The (001) facet of TiMoSi (titanium molybdenum silicide) (space group Pnma) (8.0 Å thick) was studied in DFT-r2SCAN, where its mean density of states in a window of roughly ±0.2 eV centred on E_F equals 0.575 states/eV per atom.